[r2SCAN] CdAl2O4 (space group P21/m) (remark: doubtful): harmonic mean of the directional hole effective masses = 0.980 m_e
[r2SCAN] TlK2CsCl4 (space group P2/m), +0.5% biaxial strain in the (010) plane: harmonic mean of the directional hole effective masses = 1.873 m_e, median of the energy distribution of optical transitions = 9.489 eV, E(ε) − E(0) = 0.073 meV per atom, average in-plane stress (tensile positive) = 0.153 GPa
[vdW-DF-C09] alpha-quartz SiO2 (space group P3221), +4.5% shear strain between [0001] and [11-20]: harmonic mean of the directional hole effective masses = 2.507 m_e
[N12] C7H10NO5P (space group P-1), at 2 GPa: harmonic mean of the directional hole effective masses = 1.981 m_e
[WC] CdMgC2N4 (space group R-3m), on the lattice of MgZnC2N4: harmonic mean of the directional hole effective masses = 1.065 m_e
[PBEsol] BeCN2 (space group I-42d): harmonic mean of the directional hole effective masses = 1.645 m_e
[r2SCAN+D3(BJ)] LiAsO2 (space group P2_1/m) (remark: doubtful): harmonic mean of the directional hole effective masses = 1.769 m_e
[PBEsol] K4CuAgSbBi (space group Cm), +1.5% uniaxial strain along [001], other dimensions held: harmonic mean of the directional hole effective masses = 1.253 m_e, E(ε) − E(0) = 0.504 meV per atom, uniaxial stress σ (positive in tension) = 0.401 GPa